Computed values

| Compound | Symmetry | Case | Theory | Remark | Result |
|---|---|---|---|---|---|
| the reaction Ru(C2H5)Cp(CO)2(g) + 19 O3(g) → Ru(s) + 7 CO2(g) + 2 CO(g) + 19 O2(g) + 5 H2O(g) | - | - | optB88-vdW//rev-vdW-DF2 | this method missed its lab check, putting depositions too far uphill | electronic reaction energy ΔEr -63.81 eV; ΔrG at 200 °C, pi = 1 bar for every gas -72.52 eV; ΔrG at 300 °C, pi = 1 bar for every gas -74.39 eV; ΔrG at 400 °C, pi = 1 bar for every gas -76.21 eV |
| amorphous HfO2 with 6.7 OH per nm² | - | reaction Hf(NEtMe)4 → HfC12H32N4(H)* (in which the surface's O-H bond parts, with what it took from the surface in brackets; Hf(NEtMe)4 = tetrakis(ethylmethylamido)hafnium) at a full inhibitor layer of (dimethylamino)trimethylsilane (bound by SiMe3(NMe2) + H* → SiC3H9* + C2H7N; 2.5 per nm²), less one molecule per cell,, 1.19 nm² cell, gas at 10 Pa | transition-state theory on optB88-vdW//r2SCAN+rVV10 | not checked against measurements; a product has no bond to the surface, and might desorb; crowded by its periodic images; one patch of a glass that a learned potential made; the product can fall back, so it assumes a further step that takes 1 s; with estimated vibrations | log10 of the site-normalized net reaction rate in s⁻¹ at 150 °C, with competing channels neglected -4.7; log10 of the site-normalized net reaction rate in s⁻¹ at 250 °C, with competing channels neglected -6.9; log10 of the site-normalized net reaction rate in s⁻¹ at 350 °C, with competing channels neglected -9.0 |
| isolated Ar⁰–W⁰ atom pair | - | lowest electronic state found, relative to the separate atoms | scalar-relativistic LDA | not checked against measurements | E_int at R = 0.3 Å 7701.7 eV; E_int at R = 0.35 Å 5144.0 eV; E_int at R = 0.4 Å 3548.4 eV; E_int at R = 0.45 Å 2491.6 eV; E_int at R = 0.5 Å 1785.3 eV; E_int at R = 0.6 Å 983.0 eV |
| reaction CCHC* → CHC* + C* on Si-terminated HfSi(210) (axes b < c < a) | - | - | RPBE//rev-vdW-DF2 | not checked against measurements; the surface itself rearranges | reaction energy relative to isolated adsorbed species, without coadsorbate interactions 1.28 eV |
| tetragonal rutile SnO₂ | - | Fᵢ defect, in the lowest form on its migration path | DFT (PBEsol) | not checked against measurements | relaxation volume at charge -1, Fermi level at the top of the valence band 1.9 Å^3; relaxation volume of the defect with charge -1, electron chemical potential at the CBM -6.7 Å^3 |
| amorphous oxide with a metal composition of In:Ga:Zn = 3:1:2 | - | O atom (bonded to 2 In and 2 Zn; 2.97 Å from the defect) at interstitial H (charge +1; as a hydroxyl; nearest metals Zn at 2.3 Å, Zn at 2.3 Å, In at 2.6 Å, In at 2.9 Å and In at 3.0 Å) | LAK on r2SCAN geometries | such values missed their lab check; a learned potential made the glass | NQCC C_Q for ¹⁷O -2.03 MHz |
| polar Pca2₁ HfO₂ with cation-site Y and anion-site F fractions of 3.12% and 1.56% respectively | - | stress-free, one quasi-random Hf31YO63F cell, uniform polarization reversal with the polar and spacer layers swapping roles | r2SCAN+rVV10 | not checked against measurements; another path to the same state is lower | ferroelectric switching energy barrier 96.5 meV per formula unit |
| B4C | Cm | H on C's site, on the 2a site with 4 B neighbours at a mean 1.56 Å | HSE06 hybrid DFT | this method missed its lab check on levels | PL FWHM (300 K, electron capture, initial charge 0) 0.56 eV |